DFT results

Formula  Symmetry  Case  Theory  Remark  Result
NaLuTe2  R-3m, rhombohedral  -  hybrid DFT (HSE06)  -  calculated electronic band gap 1.88 eV
MgPd2Ga  P63/mmc, hexagonal  -  DFT (r2SCAN)  -  shear modulus of elasticity 35 GPa; elastic modulus 96 GPa
TbCuTeS  P21/c  (110) surface  DFT (r2SCAN)  4f levels left out  E_vac − E_VBM 4.72 eV
Ba2Zr2TiO8  Cm, monoclinic  (110) facet  DFT (r2SCAN)  -  surface energy γ 1.10 J/m2
HgZn3S4  P-43m  -  r2SCAN+rVV10, with faces that a learned potential relaxed and DFT didn't  -  formation energy of a 5 nm nanoparticle from MLIP-relaxed slabs (no DFT relaxation) -0.665 eV atom⁻¹
SrHf(AsO4)2  C2/m, monoclinic  (001) facet  DFT (r2SCAN)  -  surface energy γ 0.71 J/m2
BaThAl  R-3m, rhombohedral  -  r2SCAN+rVV10  -  formation enthalpy -0.01 eV atom⁻¹
Hf3Zr3Os4Hg3  R3m  (0001) surface  RPBE  -  DFT (RPBE) adsorption energy for H* -0.65 eV